r²SCAN gives $\mathrm{P_{Si}}$-$\mathrm{B_{Si}}$ in α-quartz SiO$_2$ (net spin 1 μB at charge +1 and 0 μB at charge 0, in a metastable form at charge 0) (remark: this method missed its lab check) a (+1/0) defect level above the top of the valence band of 0.20 eV and a donor ionization energy (+1/0) of 6.41 eV. PBE0-D3(BJ) on r2SCAN+rVV10 geometries predicts that the reaction Ge-S + HCl → Ge-Cl + H-S of one molecule with one Ge-S bond in GeS$_2$ glass (at one 2.27 Å bond picked as typical, with the attacked Ge bonded to 4 S, and the leaving S to 2 Ge at an angle of 82° to the bond) (remark: the same calculation in r2SCAN+rVV10 missed its lab check on reaction energies; a learned potential made the glass) has an energy of reaction from the separated gas molecule and glass, negative when energetically favored of -0.09 eV. PBEsol on HSE06 geometries gives the $\mathrm{Mg_{B}}$ defect in h-BN in P6$_3$/mmc (at the measured lattice, charge 0, spin 1/2, about C1 symmetry, nucleus: B with 3 N at 1.42 to 1.45 Å, 1.42 Å from the atom with the most spin) an a$_{iso}$(¹¹B) of -7.97 MHz, a dipolar hyperfine coupling T of ¹¹B (A∥ = a$_{iso}$ + 2T) of 3.47 MHz, a C$_Q$(¹¹B) of 3.41 MHz and a net unpaired spin inside the atomic Voronoi polyhedron of 0.007 electrons. PBE0-D3(BJ)/SMD//B3LYP-D4 predicts that the O–O-preserving pathway for W–N cleavage by H$_2$O$_2$(aq) in a WO$_2$(OH)-NHWO$_2$OH cluster representing the oxidized surface of tungsten nitride (3 further explicit waters, etchant at 1 mol/L, a path on which the metal first binds the new group) (remark: this method missed its lab check; the metal has fewer neighbors than in many solids, so may react far more easily than its film; the metal may hold too few waters; ωB97M-V's barriers on metals are below measured ones; forms with a further bridge, which can be much lower, were left out) has a Gibbs free energy barrier at 25 °C (largest rise from the reactants or any preceding minimum, including off-path minima) of 25.7 kJ/mol and a log10 of the per-bond transition state theory rate in s⁻¹ at 25 °C in 1 M etchant of 8.3.